Computed values

Arsenic at the germanium position (As_Ge) (site 2 of 6) in Ge6Si5C (Pm) (1 out of 12) was studied in GFN1-xTB (tight binding), where its density of states within about 0.4 eV of the Fermi energy equals 0.166 states/eV per atom. Within HISS, silicon at the phosphorus position (Si_P) in NiAs-type aluminum phosphide (P63/mmc) (4.17% Si substitution) is found to have a density of states within about 0.4 eV of the Fermi energy of 0.082 states/eV per atom. A neutral copper vacancy (V_Cu) in ScPd4CuGa2 (P4/mmm) (32-atom simulation cell) was studied in r²SCAN, where its density of states within about 0.4 eV of the Fermi energy equals 0.487 states/eV per atom. beta-LiPb (Pm-3m) was studied in MS0, where its density of states within about 0.4 eV of the Fermi energy equals 0.317 states/eV per atom. Within GGA-PBEsol, cadmium at the gallium position (Cd_Ga) (6-fold site) in Y3Cu2Ga9 (C2/m) (1 out of 18) is found to have a density of states within about 0.4 eV of the Fermi energy of 0.324 states/eV per atom. Hf2TaMoSi2 (Pmn21) was studied in r²SCAN, where its density of states within about 0.4 eV of the Fermi energy equals 0.260 states/eV per atom. Within MS0, WTiMo2Te8 (P1) is found to have a density of states within about 0.4 eV of the Fermi energy of 0.458 states/eV per atom. Iron at the cobalt position (Fe_Co) in CaCo2SiP (I4mm) (1 out of 10) was studied in r²SCAN, where its density of states within about 0.4 eV of the Fermi energy equals 0.513 states/eV per atom. Within r2SCAN-L, rhenium at the silicon position (Re_Si) in C54-titanium disilicide (1 out of 24) is found to have a density of states within about 0.4 eV of the Fermi energy of 0.408 states/eV per atom. Within HISS, Sb substituting for Sn (next to 4 Hf, 4 Nb and 1 Zr) in HfZrNb2Sn2 (I4mm) (1 in 10) is found to have a density of states within about 0.4 eV of the Fermi energy of 0.352 states/eV per atom. ordered WSnTe0.5S3.5 (P1) was studied in rVV10, where its density of states within about 0.4 eV of the Fermi energy equals 0.385 states/eV per atom, its Voigt–Reuss–Hill shear modulus equals 13.00 GPa, its polycrystalline Young's modulus (Hill) equals 34.26 GPa, its highest zone-center phonon frequency of the computed cell equals 362.4 cm^-1, its formation energy referenced to the Cm phases of WSnTe4 and WSnS4 equals -6.041 meV atom⁻¹ and its ν_H equals 0.318. Within r²SCAN, YCo3Cu2 (P6/mmm) is found to have a density of states within about 0.4 eV of the Fermi energy of 0.652 states/eV per atom, a spin polarization near E_F of -43.28 % and a max. atomic spin moment m_s of 1.703 Bohr magnetons. Nb substituting for Ta (site 4 of 4) in a sheet of Ta4WSe10 (1 in 8) was studied in HISS, where its density of states within about 0.4 eV of the Fermi energy equals 0.226 states/eV per atom. LaNi2GeN (C2/c) was studied in r2SCAN+rVV10, where its density of states within about 0.4 eV of the Fermi energy equals 0.619 states/eV per atom. Nb3AsTe3 (P63/m) was studied in HSE, where its density of states within about 0.4 eV of the Fermi energy equals 0.289 states/eV per atom. Ni7Au2 (P-31m) was studied in GGA-PBEsol, where its density of states within about 0.4 eV of the Fermi energy equals 1.472 states/eV per atom, its spin polarization near E_F equals -63.56 % and its max. atomic spin moment m_s equals 0.655 Bohr magnetons. Within r2SCAN+rVV10, Sn substituting for Si in B20 NiSi (P213) (25% Sn) is found to have a density of states within about 0.4 eV of the Fermi energy of 0.389 states/eV per atom. A substitutional iridium impurity (Ir_Pt) in Pt (platinum) (1 out of 27) was studied in HISS, where its density of states within about 0.4 eV of the Fermi energy equals 1.138 states/eV per atom. Within HSE, Ca3Ni3Ga8 (P-1) is found to have a density of states within about 0.4 eV of the Fermi energy of 0.265 states/eV per atom. Within optB86b-vdW, a neutral Rh vacancy (site 2 of 3) in Sr2Rh4InAs3 (P-4m2) (30-atom cell) is found to have a density of states within about 0.4 eV of the Fermi energy of 0.612 states/eV per atom. Within r2SCAN+SOC, platinum at the gold position (Pt_Au) in ordered Mg1.5Zn0.5Au (P4/mmm) (1 out of 16) is found to have a density of states within about 0.4 eV of the Fermi energy of 0.266 states/eV per atom. Within GGA-PBEsol, GaSiSn2Bi2 (Pm) is found to have a density of states within about 0.4 eV of the Fermi energy of 0.516 states/eV per atom and a formation energy referenced to the I4mm phases of GaSnBi and SiSnBi of 8.947 meV atom⁻¹. Within r2SCAN+rVV10, Li substituting for Ni in Sc4Ni2ZnGa (R-3m) (1 in 8) is found to have a density of states within about 0.4 eV of the Fermi energy of 0.621 states/eV per atom. La2Rh3Ge (P63/mmc) was studied in GGA-PBEsol, where its density of states within about 0.4 eV of the Fermi energy equals 0.659 states/eV per atom. Tungsten at the vanadium position (W_V) (site 1 of 3) in TiTa2V3C3 (P3m1) (1 out of 12) was studied in rMS-RPBEl, where its density of states within about 0.4 eV of the Fermi energy equals 0.564 states/eV per atom. AlB2-type manganese diboride was studied in HSEsol, where its density of states within about 0.4 eV of the Fermi energy equals 0.070 states/eV per atom and its max. atomic spin moment m_s equals 3.486 Bohr magnetons. Experiment gives it an ordered moment of 2.6 μB (for Mn, 77 K). Within r²SCAN, a neutral indium vacancy (V_In) in Pt6AgIn (P4/mmm) (32-atom simulation cell) is found to have a density of states within about 0.4 eV of the Fermi energy of 0.799 states/eV per atom. Within r2SCAN+rVV10, Na4PtO4 (I4/m) (remark: doubtful: a missing or small moment may come from starting with too little spin, or none) is found to have a density of states within about 0.4 eV of the Fermi energy of 0.729 states/eV per atom. Within r²SCAN, Hf15B3C2N10 (C2/m) (near pair) is found to have a density of states within about 0.4 eV of the Fermi energy of 0.209 states/eV per atom and a pair interaction energy (negative = attractive) of 0.084 eV. The neutral boron interstitial (B_i) in MnIr3 (I4/mmm) (32-atom simulation cell) was studied in r²SCAN, where its density of states within about 0.4 eV of the Fermi energy equals 0.799 states/eV per atom, its spin polarization near E_F equals -1.62 %, its total spin moment m_s of the cell equals 1.239 Bohr magnetons and its max. atomic spin moment m_s equals 3.509 Bohr magnetons. Within r²SCAN, antimony at the germanium position (Sb_Ge) in MnGaGe (P4/nmm) (1 out of 8) is found to have a density of states within about 0.4 eV of the Fermi energy of 0.441 states/eV per atom, a spin polarization near E_F of -26.66 % and a max. atomic spin moment m_s of 3.441 Bohr magnetons. Within r2SCAN+rVV10, TiTaC (R3m) is found to have a density of states within about 0.4 eV of the Fermi energy of 0.591 states/eV per atom.